At the RPBE level, interphase-boundary diffusion of Y along coincidence-matched Rh(111)/O-terminated α-quartz SiO2(0001) (matched at 13:4 surface cells, rotated by 13.9°, SiO2 strained by -1.5% and -1.5%) (remark: the same calculation in r2SCAN missed its lab check; an idealized interface; metastable, as the host can rebuild around the defect; the defect probably lies lower away from the interface) shows a relative energy of the Y interstitial or interstitialcy, referenced to the most stable Y state there of 1.63 eV.

According to rev-vdW-DF2, atomic nitrogen incorporated interstitially just below the (111)-oriented Mo surface (the most weakly bound atom of an adsorbed layer of 5.8 N atoms/nm² (3 per cell), with the others left on the surface, most stable site 2.15 to 4.3 Å deep) (remark: this method missed its lab check on pure metals) has an energy referenced to nitrogen adsorbed on the surface of 1.44 eV.

According to r2SCAN on r2SCAN+rVV10 geometries, a surface Ga atom (bonded to 3 N, and to Cl of the adsorbate; level with the adsorbate-free surface's top heavy atom) beside intact adsorbed AlMe2Cl on bare, unpassivated (10-10) GaN (coverage 1.01 per nm²) (remark: at best metastable, as a reacted form is lower) has a Bader charge on Ga in the ground state of 1.62 e and a Bader atomic charge q(Ga) in the core-hole final state, hole charge counted of 1.92 e.

At the HISS level, a C–vacancy defect pair (CO–VO) in monoclinic HfO2 (P21/c, no. 14) (on the O site with 3 Hf neighbours at a mean 2.08 Å and the O site with 3 Hf neighbours at a mean 2.08 Å, net spin 1 μB at charge +3 and 0 μB at charge +2, in a metastable form at charge +2) (remark: it has rearranged away from the named sites; one charge is never the lowest (negative U); the host also self-traps holes; from an extrapolated curve; such barriers missed their lab check, and real ones can be far lower) shows a classical barrier to hole trapping by the defect in charge state +2, from configuration-coordinate curves of 0.97 eV.